{"formula": "WSSe", "sg": "Cm", "case": "sheet, 2 layers", "xc": "r2SCAN+D3(BJ)", "remark": "doubtful", "ionization potential [eV]": 5.3}